First-principles data

- reaction Ru(Me-amd)2* + H* → Ru(Me-amd)* + HMe-amd* on Ru(10-11), HMe-amd: N,N'-dimethylacetamidine, Me-amd: N,N'-dimethylacetamidinate: rev-vdW-DF2 (remark: the saddle is only one stage's, and another may be higher; DFT didn't follow the whole path) length of the breaking Ru-N bond in the transition state 3.17 Å, r(N···H) of the newly forming bond in the transition structure 1.06 Å, abs(ν_imag) at the TS, rigid slab 41 cm-1, net QTAIM charge on the adsorbate in the transition state -0.49 e, ZPE correction to the forward barrier 0.07 eV